First-principles data

RPBE ΔSCF on r2SCAN+rVV10 geometries gives a surface Ru atom (bonded to 9 Ru, and to Cl of the adsorbate; 1.2 Å below the adsorbate-free surface's top heavy atom; one of 4 alike) beside reacted MoCl5 (split into Cl4Mo (on Ru) and Cl (on Ru)) on Ru(0001), with a quarter layer of O in hcp hollows (2×2) (coverage 0.99 per nm²) (remark: its lab check passed, but had no case like this; other products may be lower) a core-level Ru 3d5/2 binding energy (from the Fermi level, calibrated to one measured line) of 279.61 eV and a core-level Ru 3d5/2 binding-energy shift (relative to the substrate's own line) of -0.38 eV.

r2SCAN ΔSCF on r2SCAN+rVV10 geometries gives a surface Ru atom (bonded to 6 Al and 4 Ru, and to N of the adsorbate; 0.3 Å above the adsorbate-free surface's top heavy atom; one of 2 alike) beside intact adsorbed Ta(NMe2)5 on bare RuAl (110) substrate (coverage 1.00 per nm²) (remark: its lab check passed, but had no case like this; its calibration, in a metal, may not carry over; at best metastable, as a reacted form is lower) a core-level Ru 3d5/2 binding energy (from the Fermi level, calibrated to one measured line) of 279.02 eV.